Calculated properties

harmonic transition-state theory on r²SCAN+rVV10//rev-vdW-DF2 gives hydrogen transfer from adsorbed Ta(NH₃)Br₅ to the N-terminated ε-TaN(101̄1) surface to form adsorbed Ta(NH₂)Br₅ (remark: the same calculation in rev-vdW-DF2 missed its lab check on barriers) a log10 of the forward rate constant in s⁻¹ (200 °C) of 11.0, a log10 of the forward rate constant in s⁻¹ (300 °C) of 11.2, a log10 of the forward rate constant in s⁻¹ (400 °C) of 11.5 and a log10 of the backward rate constant in s⁻¹ (300 °C, per site at unit coverages) of -3.8.
HSE06-D3(BJ)//r²SCAN+rVV10 predicts that the reaction O-SiH2(NEt2)* + NH2 → O-SiH(NEt2)* + NH3 (hydrogen abstraction by a radical; following O-H* + SiH2(NEt2)2 → O-SiH2(NEt2)* + HNEt2; the grafted Si is bonded to one O of the surface) on hydroxylated α-cristobalite SiO₂(101) (single silanols, 4.9 OH/nm²) (cell area 1.63 nm²) has a theoretical gap of the thin slab with its surface states (before the step) of 6.03 eV, a highest occupied level of the slab (before the step, relative to vacuum) of -6.90 eV, a lowest unoccupied level of the slab (before the step, relative to vacuum) of -0.88 eV, a theoretical gap of the thin slab with its surface states (at the transition state) of 3.20 eV, a theoretical gap of the thin slab with its surface states (after the step, with any gaseous product gone) of 2.91 eV and a highest occupied level of the slab (after the step, with any gaseous product gone, relative to vacuum) of -5.33 eV.
LDA on r²SCAN+rVV10 geometries gives a free-standing (100) film of 6 cation layers cut from body-centred tetragonal (P42/mnm) GaN (orientation referred to a 5.5 Å × 5.5 Å × 3.2 Å cell, 2×1 periodic cell, after adsorption of 2 H₂O per 35 Å² on each face) (remark: not checked against measurements; sensitive to the arrangement of H) a magnitude of the difference between its faces' vacuum levels of 0.01 eV.
HSE06 predicts that Mg on Al's site next to O on N's site in wurtzite AlN (P63mc) (in its lowest form at each charge) (remark: not checked against measurements) has a transition level above valence band (+1/0) of 0.11 eV, a pressure coefficient of the transition level's height above the valence band (+1/0) of -5 meV/GPa and a pressure coefficient of the transition level's depth below the conduction band (+1/0) of 48 meV/GPa.
HSE06 on r²SCAN+rVV10 geometries gives GaN (wurtzite), Sc content 41.7% of cation sites ((0001) epitaxial film, +2% biaxial strain, alloy modeled by one Ga₂₈Sc₂₀N₄₈ SQS, polarization reversal of 48 formula units along the lowest path found without constraints) a theoretical band gap (at the transition state) of 3.19 eV.
HSE06 on r²SCAN geometries gives an O atom (bonded to 2 In and 1 Zn at 2.08 to 2.14 Å) in amorphous In-Zn oxide (In:Zn = 1:3) (defect-free, quenched sample 4) (remark: such values missed their lab check; a learned potential made the glass) a quadrupole coupling C_Q of ¹⁷O of 4.41 MHz.
rev-vdW-DF2 predicts that the elementary step Al(CH₃)₂Cl₂* + RuCl(CO)₃* → Ru(CH₃)Cl(CO)₃* + Al(CH₃)Cl₂* on Al-terminated RuAl(100) (remark: this method puts whole depositions too far uphill) has a reaction energy (each species adsorbed separately) of 0.75 eV.
PBEsol gives hexagonal Be₅Sc (P6/mmm) (crystal structure from r2SCAN) a ballistic conductance per area (across the (0001) plane) of 0.580 ×10¹⁵ S/m², a ballistic conductance per area (across the (10-10) plane) of 0.597 ×10¹⁵ S/m², a ballistic conductance per area (across the (11-20) plane) of 0.621 ×10¹⁵ S/m² and a ballistic conductance per area (across the (10-11) plane) of 0.651 ×10¹⁵ S/m².